| formula | space group | system | functional | remark | result |
|---|---|---|---|---|---|
| wurtzite aluminum nitride | - | gallium on the aluminum site complexed with a missing aluminum atom, net spin 2 μB at charge -1 and 1 μB at charge -2 | DD-r2SCAN | such values missed their lab check | vertical photoluminescence energy for electron capture at charge -1 2.88 eV; optical ionization energy (vertical) for electron detrapping from charge -2 4.51 eV; vertical PL energy, valence band hole captured by the defect at q = -2 2.13 eV; E_abs for hole photoemission to the valence band from q = -1 (vertical) 3.77 eV |
| monoclinic ZrO2 | P21/c | Cd on Zr's site, net spin 2 μB at charge +2 and 1 μB at charge +1 | r2SCAN | the same atoms are lower as another defect; one charge would lose its carrier to a band; depends on the cell's size; such energies were too low in their lab check | vertical photoluminescence energy for electron capture at charge +2 3.98 eV |
| β-gallium oxide | - | cadmium on the gallium site, on the Ga site with 6 O neighbours at a mean 2.00 Å, net spin 1 μB at charge 0 and 0 μB at charge -1 | r2SCAN | such energies were too low in their lab check | vertical photoluminescence energy for electron capture at charge 0 1.95 eV |
| 4H-silicon carbide | P63mc, No. 186 | aluminum on the silicon site complexed with interstitial hydrogen, on the quasi-cubic site of Si, net spin 1 μB at charge -1 and 0 μB at charge -2 | r2SCAN | one charge is never the lowest (negative U); the pair isn't bound at some charges; such energies were too low in their lab check | vertical photoluminescence energy for electron capture at charge -1 0.66 eV; optical ionization energy (vertical) for electron detrapping from charge -2 1.95 eV; vertical PL energy, valence band hole captured by the defect at q = -2 0.65 eV; E_abs for hole photoemission to the valence band from q = -1 (vertical) 1.95 eV |
| cubic gallium phosphide | - | missing phosphorus atom, net spin 0 μB at charge +3 and 1 μB at charge +2 | r2SCAN | one charge is never the lowest (negative U); one charge would lose its carrier to a band; such energies were too low in their lab check | vertical photoluminescence energy for electron capture at charge +3 1.57 eV; E_abs for hole photoemission to the valence band from q = +3 (vertical) 0.28 eV |
| monoclinic hafnium oxide | - | interstitial nickel, net spin 1 μB at charge +1 and 0 μB at charge 0 | DD-r2SCAN | a lower electronic state was found; the host also self-traps holes; such values missed their lab check | vertical PL energy, valence band hole captured by the defect at q = 0 3.45 eV |
| rutile titanium dioxide | - | ruthenium on the titanium site, net spin 3 μB at charge +1 and 2 μB at charge 0, in a metastable form at charge +1 | HISS | depends on the cell's size; such values missed their lab check | vertical photoluminescence energy for electron capture at charge +1 1.41 eV; optical ionization energy (vertical) for electron detrapping from charge 0 3.23 eV |
| fluorite calcium fluoride | - | native fluorine interstitial, net spin 0 μB at charge +1 and 1 μB at charge 0 | DD-r2SCAN | the spin is unsure; may be a broken-symmetry spin state; such values missed their lab check | vertical photoluminescence energy for electron capture at charge +1 6.51 eV; E_abs for hole photoemission to the valence band from q = +1 (vertical) 6.25 eV |